DFT results

optB88-vdW//rev-vdW-DF2 run on reaction RuCp2* → Ru(Cp)* + (Cp)* on Ru(10-15) precovered with 8.9 NH per nm², periodic surface cell of 1.69 square nanometres (remark: the same calculation in rev-vdW-DF2 missed its lab check on clean surfaces' barriers; it binds differently on the clean surface) finished: difference in gas-referenced transition-state energy between the covered and clean surfaces (covered − clean) = 3.73 eV
HSE06 on r2SCAN+rVV10 geometries run on wurtzite AlN with 8.33% Mg and 8.33% Zr on the cation sublattice, (0001) film with εxx = εyy = +3% in the film plane, one Al40Mg4Zr4N48 SQS supercell, all dipoles reversed together via the layered hexagonal structure finished: calculated bandgap energy (at the transition state) = 2.81 eV
r2SCAN on HSE06 geometries run on hexagonal La2O3, complex formed by a silicon atom occupying a lanthanum lattice site and a native oxygen interstitial, charge +2, spin 1/2, about Cs symmetry, nucleus: O with 1 O at 1.32 Å and 5 La at 2.58 to 3.20 Å, 1.32 Å from the atom with the most spin finished: oxygen-17 quadrupole coupling constant (QCC) = -14.2 MHz, net spin within the atom's Voronoi cell = 0.340 electrons
r²SCAN run on oxygen vacancy with 2 added hydrogen atoms near the interface of Al2O3 on As-terminated In0.5Ga0.5As(001), 1.0 Å inside the amorphous Al2O3 layer from interface 1, the top As-terminated (001) In0.5Ga0.5As face (remark: one site in one model; this method missed its lab check) finished: length of the Al-H bond, charge 0 = 1.563 Å, harmonic-approximation Al-H stretch wavenumber ν̃ at q = 0 = 1987 cm^-1, anharmonic ν̃(Al–H) stretch, charge state 0 = 1926 cm^-1, harmonic ω(Al-D) at charge state 0 = 1430 cm^-1, anharmonic Al-D stretching frequency, charge state 0 = 1399 cm^-1
LC-ωPBE run on SiO2 on (110) silicon, Si dangling bond (backed by three Si, a centre of the Pb family) near the interface, 0.7 Å into the Si from interface 2, total charge 0, reaction: Si• + H2 → Si-H + H (remark: one path at one site in one model; the bonds that change differ from those named; the same calculation in HSE06 missed its lab check) finished: total-energy change from separated reactants to separated products = 1.04 eV
rev-vdW-DF2 run on solid Zr(CH2tBu)(C5H5)2(Me) (CH2tBu has SMILES CC(C)(C)[CH2-]), molecular solid, SG Pbca, 8 f.u./cell (remark: this method missed its lab check on differences between like compounds; this functional's sublimation energies depend on the pseudopotentials) finished: energy of sublimation in the static-lattice approximation = 118.4 kJ/mol, ΔH_subl at 298 K (est., static energy less 2RT) = 113.5 kJ/mol, ΔE (crystal → unrelaxed gas-phase molecules) = 120.0 kJ/mol, energy change on relaxing an isolated molecule from its crystal geometry = -1.6 kJ/mol
RPBE//r2SCAN+rVV10 run on HfF4(-111), reaction HfH3* + F* + SiH4(g) → HfH4* + SiH3F(g) at a top Hf atom (originally bonded to 6 F), 1.78 nm² cell (remark: not checked against measurements) finished: ligand uptake energy (negative = exothermic) = 1.15 eV
LAK on r2SCAN geometries run on amorphous phase of In-Ga-Zn-O with 1:1:4 cation stoichiometry, O atom (bonded to 1 In and 3 Zn; 3.66 Å from the defect) at interstitial H (charge +1; as a hydroxyl; nearest metals Zn at 2.4 Å, Zn at 2.4 Å, Zn at 2.5 Å, Zn at 2.7 Å and In at 2.7 Å) (remark: such values missed their lab check; a learned potential made the glass) finished: nuclear quadrupole coupling constant C_Q of ¹⁷O = -1.95 MHz
TASK on r2SCAN geometries run on O-substituted BP (F-43m, P-site dopant fraction 3.12%, dopant concentration 1.3×10²¹ cm⁻³), periodic impurity array (q = 0), undoped r2SCAN latt. params., site sym. 3m, w/o SOC (remark: not checked against measurements) finished: M_tot per dopant = 1 μ_B, local spin moment m_O = 0.03 μ_B, magnetic moment μNN on the neighbors of O = 0.35 μ_B
optB86b-vdW on r2SCAN geometries run on Nb2N (P-31m), zinc diffusion by exchange with a vacancy, substitutional on the Nb site, paired with a Nb vacancy, chemical potentials limited by the elemental phases or spontaneous vacancy formation, competing compounds neglected (remark: the same calculation in r2SCAN missed its lab check; diffusion in real samples may be far faster) finished: Q with thermal equilibrium vacancies (Nb-rich limit) = 5.95 eV, Q with thermal equilibrium vacancies (N-rich limit) = 4.38 eV
r²SCAN run on GaP (F-43m), In on Ga's site at the Ga core of the 90° Shockley partial, Burgers vector 1/6⟨112⟩, line along ⟨110⟩, glide plane (111), core structure: glide set, with the double-period reconstruction, one defect per 15.4 Å of line finished: dNN(In) at the dislocation core, q = 0 = 2.53 Å, Löwdin Q(In), core site, charge state 0 = 0.34 e, distance of the lowest-energy site from the dislocation core centre, charge state 0 = 2.5 Å, ΔV/V (Voronoi) of its most favorable site in the clean core (q = 0) = 7.1 %
rev-vdW-DF2 run on single F atom adsorbed on clean RuO2(110) (remark: not checked against measurements) finished: energy of adsorption from the free atom (negative for stable adsorption) = -4.198 eV
r2SCAN+rVV10 run on Al3O3N in non-crystalline form, reaction Al-N + H2 → Al-H + H-N of one molecule with one Al-N bond, at one 1.93 Å Al–N bond picked for a low product, with the attacked Al bonded to 2 O and 2 N, and the leaving N to 4 Al at 100°, 107° and 107° to the bond (remark: this method missed its lab check on reaction energies; a learned potential made the glass; other bonds change too; the search is unsure in glasses with a metal) finished: ΔG of reaction at 25 °C, 1 bar per gas = 0.63 eV, ΔG of reaction at 400 °C, 1 bar per gas = 1.15 eV, ΔG of reaction at 900 °C, 1 bar per gas = 1.86 eV
r2SCAN+rVV10 with PBEsol's Born charges and ε∞ run on rutile cell of 12 TiO2 formula units in which 4 Zn and 8 Sb occupy Ti sites, lowest-energy arrangement found, stress-free, space group P42/mnm, axes of the ideal rutile cell with a ≤ b, single domain at 0 K, clamped strain (remark: this method missed its lab check; undoped rutile TiO2 comes out much too soft) finished: differential permittivity along b averaged over fields from −1 to +1 MV/cm = 13.0, P(1 MV/cm) − P(0) along b = 1.07 μC/cm², charged energy density for a b-axis field of 1 MV/cm = 0.54 J/cm³
rev-vdW-DF2 run on 4H-SiC(0001), with one OH on each top Si atom, ordered monolayer of the silanetriol C6H3F5O3Si (O-H* + R-Si(OH)3 → O-Si(OH)2R* + H2O, R = pentafluorophenyl), molecules packed at 4.07 per nm², 2 to a cell (remark: this kind of calculation missed its lab check; on the hexagonally stacked one of this polytype's two terraces; such changes were mostly too negative; the silanes aren't cross-linked; the uncoated slab has two close forms, which differ in work function) finished: coating-induced vacuum level shift without band bending = 0.51 eV
r²SCAN run on HfC (Fm-3m), zinc diffusion by exchange with a vacancy, substitutional on the Hf site, paired with V_Hf (remark: not checked against measurements; activation energies built on it missed their lab check) finished: barrier to long-range 3D migration = 5.23 eV, highest transition-state energy among the impurity hops, referenced to the ground-state impurity–vacancy complex = 2.45 eV